Calculated properties

formula & symmetry & system & method & result & experiment \\
\hline
NaCl-type yttrium phosphide & - & - & DFT-PBE & electronic density of states near the Fermi level (within about 0.2 eV) 0.106 states/eV per atom; VRH shear modulus G 59.88 GPa; VRH Young's modulus 145.9 GPa; elastic tensor component C$_{11}$ 201.8 GPa; elastic tensor component C$_{12}$ 28.53 GPa; elastic tensor component C$_{44}$ 46.60 GPa & - \\
KF & Fm-3m & +1.2% biaxial strain in the (111) plane & DFT-PBE & a-axis lattice constant 5.446 Å; ρ 2.390 g/cc; ⟨d$_{NN}$⟩ 2.723 Å; shortest K–neighbor distance in the first coordination shell 2.723 Å; longest center-to-vertex distance in the K coordination polyhedron 2.723 Å; ε$_{zz}$ (z normal to the (111) plane) -1.044 % & unstrained KF (cubic, Fm-3m): density = 2.48 g/cm³ (298 K); unstrained KF (sodium chloride structure, Fm-3m): a = 5.33 Å (298 K) \\
SnGeSi$_2$O$_8$ & Pm & -1.5% biaxial strain in the (001) plane & HSE06@PBE & calculated energy gap 4.44 eV & - \\
ScYAl$_2$N$_4$ & Pm & - & PET-OMat-S (machine-learned potential) & VRH shear modulus G 50.77 GPa; VRH Young's modulus 136.0 GPa; Poisson's ratio (Hill) 0.340; longitudinal wave speed c$_L$ in a polycrystal 7.469 km/s; transverse wave speed c$_T$ in a polycrystalline solid 3.680 km/s; elastic-constant Debye temperature T$_D$ 516.6 K & - \\